Simulation summary

When Ti3Cd2 (R-3m) is calculated with r2SCAN meta-GGA (remark: without LO-TO splitting), the highest phonon wavenumber at q = 0 (without LO–TO splitting) is 224 cm-1.